With HSE06, we obtain for Ba3Bi2S7 [C2/m, No. 12] a calculated Eg (direct) of 2.54 eV, a calculated band-gap energy (incl. SOC) of 2.31 eV and a calculated direct gap Eg,dir with spin-orbit coupling included of 2.42 eV.
With HSE06, we obtain for fresnoite-type Rb2V3O8 a calculated Eg (direct) of 3.03 eV.
With HSE06, we obtain for Eu2Cl5 [C2/c] a calculated Eg (direct) of 0.16 eV.
Calculations on GaCrTeO6 [P4_2nm, No. 102] with HSE06 yield a calculated Eg (direct) of 3.73 eV and a calculated band-gap energy (incl. SOC) of 3.57 eV.
Calculations on Rb3AsF6 [R3] with HSE06 yield a calculated Eg (direct) of 6.46 eV and a calculated band-gap energy (incl. SOC) of 6.44 eV.
Calculations on Cs2CeS2Cl2 [I4/mmm, No. 139] with HSE06 yield a calculated Eg (direct) of 1.37 eV, a calculated band-gap energy (incl. SOC) of 1.19 eV and a calculated direct gap Eg,dir with spin-orbit coupling included of 1.19 eV.
With HSE06, we obtain for HgInSeBr [P3m1] a calculated Eg (direct) of 1.77 eV, a calculated band-gap energy (incl. SOC) of 1.71 eV and a calculated direct gap Eg,dir with spin-orbit coupling included of 1.74 eV.
Calculations on FrGdS4 [P4/nbm, No. 125] with HSE06 yield a calculated Eg (direct) of 2.10 eV and a calculated band-gap energy (incl. SOC) of 2.06 eV.
Calculations on Pb3P6O6N8 [P-3, No. 147] with HSE06 yield a calculated Eg (direct) of 4.06 eV, a calculated band-gap energy (incl. SOC) of 3.61 eV and a calculated direct gap Eg,dir with spin-orbit coupling included of 3.64 eV.
Calculations on AlSiP [R3m, No. 160] with HSE06 yield a calculated Eg (direct) of 2.58 eV and a calculated band-gap energy (incl. SOC) of 1.73 eV.
With r²SCAN, we obtain for Ca2LaPaO6 [R3, No. 146] a calculated Eg (direct) of 3.88 eV and a calculated band-gap energy (incl. SOC) of 3.61 eV.
Calculations on Li3AlAs2 [Ibam] with HSE06 yield a calculated Eg (direct) of 2.00 eV and a calculated band-gap energy (incl. SOC) of 1.67 eV.